DFT results

| Crystal | Symmetry | System | Method | Remark | Result | experimental value |
|---|---|---|---|---|---|---|
| Pt₅TlSi | P4/mmm, no. 123 | +0.75% biaxial strain in the (001) plane | GGA-PBEsol | - | density of states within about 0.2 eV of the Fermi level 0.493 states/eV per atom; energy relative to the unstrained cell 1.803 meV/atom; mean in-plane stress, positive in tension 2.293 GPa | - |
| Zr₃Si₃N₈ | R3, no. 146 | +0.8% uniaxial strain along [0001] | HSE06@PBE | - | calculated smallest direct gap 3.786 eV | - |
| Ta3VN4O4 | Cm | +3% uniaxial strain along [010] | r²SCAN | - | lattice constant a 12.72 Å; lattice constant b 3.972 Å; lattice constant c 6.544 Å; density 7.500 g/cm³; mean distance to the nearest neighbour 1.902 Å; shortest distance from Ta to its first shell of neighbours 1.863 Å | - |
| MoGeSi | P4/mmm, no. 123 | - | SevenNet-l3i5 (machine-learned potential) | - | elastic constant C44 85.72 GPa | - |
| Ni₂CrGaO₅ | P6₃/mmc, no. 194 | - | PBE+U | - | net moment 0.00 μB per atom | - |
| SnSe | - | freestanding sheet | DFT-LDA | - | calculated band gap 0.91 eV | - |
| hcp Ti | - | - | GGA-PBE | - | density of states within about 0.2 eV of the Fermi level 1.104 states/eV per atom | - |
| CoVNb₂O₈ | Cmm2, no. 35 | - | r²SCAN | - | calculated gap between filled and empty bands at the mesh's k-points, which can be wider than the band gap (0 if under 0.1 eV) 0.28 eV | - |
| Mo₃ReS₈ | P6̄m2, no. 187 | -1.5% biaxial strain in the (0001) plane | PBE+D3(BJ) | - | strain normal to the (0001) plane 0.877 % | - |
| AgAl | P-6m2 | -1.6% biaxial strain in the (0001) plane | PW91 | doubtful | energy relative to the unstrained cell 2.719 meV/atom | - |
| CsRbPb₂I₆ | P4/mmm, no. 123 | - | GGA-PBEsol | - | lattice constant a 6.252 Å; lattice constant c 12.50 Å; density 4.737 g/cm³; mean distance to the nearest neighbour 3.382 Å | - |
| WP | I4₁md, no. 109 | on the lattice of TaP | DFT-LDA | - | mean distance to the nearest neighbour 2.507 Å; mean distance from the W site to its 6 nearest neighbours 2.507 Å | - |
| alpha-CaGe₂ | - | - | GGA-PBEsol | - | volume 23.1 Å³ per atom | - |
| w-AlN | - | - | PBE+D3(BJ) | - | mean electronic relative permittivity 4.523; long-wavelength refractive index (mean over directions) 2.127; birefringence (extraordinary less ordinary index) 0.051 | electronic permittivity 4.6, refractive index 2.15 (infrared) |
| B2 ScAl | - | +4.5% biaxial strain in the (111) plane | GGA-PBEsol | without LO-TO splitting | top optical phonon 289 cm⁻¹ | - |
| CaSiO₃ | Pm3̄m, no. 221 | on the lattice of PbSiO3 | r²SCAN | - | shear modulus (Hill average) 115.0 GPa; Young's modulus (Hill average) 272.6 GPa; elastic constant C11 220.2 GPa; elastic constant C12 105.9 GPa; elastic constant C44 183.2 GPa | - |
| Cd₃PSb | Cmme, no. 67 | - | SCAN | - | density of states within about 0.4 eV of the Fermi level 0.275 states/eV per atom | - |
| Cd₅S₂SeTe₂ | I4̄m2, no. 119 | - | Stillinger-Weber (force field) | - | volume 28.8 Å³ per atom | - |
| ordered NaBr₀.₂₅Cl₀.₇₅ | Pm3̄m, no. 221 | +3% biaxial strain in the (001) plane | GGA-PBE | - | volume 25.2 Å³ per atom | - |
| Co₂AgPd₂Si₅ | P4mm, no. 99 | - | GGA-PBEsol | - | density 7.396 g/cm³; mean distance to the nearest neighbour 2.496 Å; lattice constant a 2.803 Å; lattice constant c 16.54 Å; mean distance from the Ag site to its 13 nearest neighbours 2.922 Å | - |
| cubic SrHfO₃ | - | at 5 GPa | GGA-PBEsol | - | volume 13.4 Å³ per atom | - |
| NaBeAs | P63/mmc | started as P63mc | AM05 | - | energy of formation -0.33 eV per atom | - |
| LiCrO₂ | C2/m, no. 12 | - | rSCAN | - | net moment 0.00 μB per atom | - |
| perovskite KMgF3 | Pm-3m | - | PET-MAD-S 1.6 (machine-learned potential) | - | bulk modulus 81 GPa | bulk modulus 75.1 GPa (adiabatic) |